- orthorhombic ordered ZnS0.6Se0.4 (space group Imm2, #44), (100) facet, slab thickness = 7.7 Å: N12 (remark: doubtful: it includes the strain energy of another functional's geometry) γ_surf 0.3 J m-2
- trigonal Zn2AgAu2Sr (space group P-3m1, #164), (10-10) facet, slab thickness = 3.9 Å: optB88-vdW γ_surf 1.2 J m-2
- tetragonal Mn2WTa3 (space group P4/mmm, #123), (101) facet, slab thickness = 11.7 Å: SOGGA (remark: doubtful: it includes the strain energy of another functional's geometry) γ_surf 3.6 J m-2
- cubic ZnNiCoTi (space group F-43m, #216), (110) facet, slab thickness = 4.1 Å: HISS (remark: doubtful: it includes the strain energy of another functional's geometry) γ_surf 2.1 J m-2